Crystal & Symmetry & Method & Median energy of optical transitions [eV] \\
\hline
tetragonal cesium strontium bromide (CsSrBr3) & P4/mbm, no. 127 & r2SCAN & 9.242 \\